formula & symmetry & functional & remark & top zone-centre optical mode [cm^-1] \\
\hline
SnInSb & P6$_{3}$mc, hexagonal & MACE-MPA-0 (machine-learned potential) & without LO-TO splitting & 123 \\
Au$_{4}$Pd$_{3}$Sc$_{2}$ & C2/m, monoclinic & GGA-PBEsol & without LO-TO splitting & 226 \\
Al$_{2}$NiMn & P4/mmm, tetragonal & GAM & without LO-TO splitting & 328 \\
PdTl2F6 & P-3m1 & LDA & without LO-TO splitting & 573 \\
RhCoAs$_{2}$ & P2$_{1}$/m, monoclinic & GGA-PBEsol & without LO-TO splitting & 293 \\
Ba$_{4}$PTe$_{2}$Br & I4/mmm, tetragonal & PET-OMAD-S+D3(BJ) (machine-learned potential) & without LO-TO splitting & 217 \\
RuNi3Cu3 & I4mm & MACE-MPA-0 (machine-learned potential) & without LO-TO splitting & 259 \\
In$_{2}$Al$_{4}$As$_{3}$Bi$_{3}$ & P3m1, trigonal & PET-OMAD-S+D3(BJ) (machine-learned potential) & without LO-TO splitting & 358 \\